Simulation summary

* Ga4P3Sb (P-43m): PBEsol computed smallest valence-to-conduction band gap at the same k-point 0.346 eV
* TaTiMo10 (P-1): SOGGA (remark: doubtful: it includes the strain energy of another functional's geometry) enthalpy of mixing ΔH_mix from the C2/m end members TiMo5 and TaMo5 -2.098 meV/atom
* Nb1 S2 Se2 W1 (R3m): SCAN+rVV10 formation energy -0.87 eV atom⁻¹
* SrCu (R-3m), -2% uniaxial strain along [0001]: r2SCAN+SOC computed energy gap 0.00 eV
* Ca1 Mg1 Se2 (R-3m): r2SCAN min. optical phonon freq. at Γ (imag. as negative) 116.5 cm⁻¹, mean κ_lat (T = 300 K) 5.758 W/(m K), in-plane (⊥ c) lattice thermal conductivity at 300 K 5.378 W/(m K), phonon thermal conductivity along the c-axis at 300 K 6.519 W/(m K), average κL at 300 K (isotopically pure) 6.030 W/(m K)
* InAlP2 (P-4m2), +1% biaxial strain in the (001) plane: vdW-DF2 atomic volume 24.9 Å³ per atom
* C2 In4 S1 Se1 (I-4): LDA formation energy 0.16 eV atom⁻¹
* Bi2 S3 Sn2 Te2 (Cm): r2SCAN average distance between Te and its 4 nearest neighbours 3.070 Å, average distance between S and its 4 nearest neighbours 2.888 Å
* In5 S4 Tl3 (P3m1): HSE06 atomic volume 28.5 Å³ per atom
* Cu3 O5 Sr2 (Cmmm): PBEsol formation energy -1.54 eV atom⁻¹
* C1 Pb1 Si4 (Imm2), -1.2% [010] uniaxial strain: r2SCAN mean density of states in a window of roughly ±0.2 eV centred on EF 0.244 states/eV per atom, strain energy 1.156 meV/atom, tension-positive uniaxial stress -1.660 GPa
* Cu1 In1 Mg1 S4 Zn1 (I-4): LDA bulk modulus 78 GPa
* Br5 Ca2 Cl1 Li2 (P1): SevenNet-0 (machine-learned potential) Hill shear modulus 8.16 GPa, Hill Young's modulus EH 21.28 GPa, highest zone-center phonon frequency of the computed cell 244.7 cm⁻¹, enthalpy of mixing ΔH_mix from the R3c end members LiCaCl3 and LiCaBr3 1.687 meV/atom, Hill-averaged Poisson ratio 0.304, vL (polycrystal) 3.061 km/s
* Cs4 Pb1 Sb4 Sn3 (P3m1), ε_biax = -1.6% in the (10-10) plane: SevenNet-0 (machine-learned potential) strain energy 1.187 meV/atom, direction-averaged in-plane stress σip (positive for tension) -0.288 GPa
* V2Nb2MoWP6 (R3): PBEsol+DMFT computed energy gap 0.00 eV
* F2 O2 Pt1 (P-1): HSE06 computed smallest valence-to-conduction band gap at the same k-point 2.585 eV